V_O + S near the interface of a-HfO₂ on a-InGaZnO₄, z = 5.7 Å into amorphous HfO₂, with z = 0 at interface 1; HISS (remark: one site in one model; one charge is only metastable; the passivant doesn't stay bonded at the defect; includes a wider rearrangement of the stack; its depth differs with its charge; the same calculation in HSE06 missed its lab check); trap energy ET − EV for the +4/+3 transition, with respect to the a-InGaZnO₄ valence band: 5.20 eV